Computed values

## SrCuN (P6$_3$/mmc)
DFT (r2SCAN) results
ΔH$_f$: -0.16 eV/atom

## ordered In$_{0.5}$Ga$_{0.5}$Sb (R-3m)
vdW-DF-cx results
ΔH$_f$: 0.01 eV/atom

## Co$_2$Mn (I4/mcm)
PET-OMat-S (machine-learned potential) results
ΔH$_f$: 0.32 eV/atom

## ordered CuIn$_{0.5}$Ga$_{0.5}$O$_2$ (C2/m)
DFT (LDA) results
ΔH$_f$: -1.39 eV/atom

## TiSi$_2$O$_6$ (C222), P2 order with 33% unlike pairs
SevenNet-l3i5 (machine-learned potential) results
ΔH$_f$: -2.84 eV/atom

## lutetium tantalate (LuTaO$_4$) (P-4m2)
DFT-PBEsol results
ΔH$_f$: -3.25 eV/atom

## KScPb$_2$O$_6$ (Amm2)
PW91 results
remark: doubtful: it includes the strain energy of another functional's geometry
ΔH$_f$: -1.39 eV/atom

## FeNiB2 (P2/c)
DFT (LDA) results
remark: doubtful: it includes the strain energy of another functional's geometry
ΔH$_f$: -0.45 eV/atom

## PbSi$_2$S (Cm)
DFT (LDA) results
ΔH$_f$: 0.02 eV/atom

## Co$_3$Ni$_2$Cu (P-3m1)
DFT-PBE results
ΔH$_f$: 0.01 eV/atom

## Ga$_2$SbBr (P-6m2)
rev-vdW-DF2 results
ΔH$_f$: -0.21 eV/atom

## lithium hexafluoromanganate(IV) (Li$_2$MnF$_6$) (P-31c)
DFT-PBEsol results
ΔH$_f$: -2.68 eV/atom